Crystal; Symmetry; Case; Functional; Phonon-limited resistivity at 300 K in r2SCAN, with any correction for spin-orbit coupling [μΩ cm]; Phonon-limited resistivity at 300 K along the best direction in r2SCAN, with any correction for spin-orbit coupling [μΩ cm]; Ratio of the highest to the lowest resistivity by direction in r2SCAN, with any correction for spin-orbit coupling; Mean free path of electrons at 300 K in r2SCAN, with any correction for spin-orbit coupling [nm]; Drude lifetime of the electrons at 300 K in r2SCAN, with any correction for spin-orbit coupling [fs]; Resistivity at 300 K of a square wire 8 nm wide in r2SCAN, with any correction for spin-orbit coupling [μΩ cm]
tetragonal ScTi2Os3; P4/mmm; spin-orbit: if heavy; the Boltzmann equation for a metal (on r²SCAN's electron-phonon coupling, with PBEsol's spin-orbit correction); 7.59; 6.79; 1.46; 21.1; 25.9; 21.8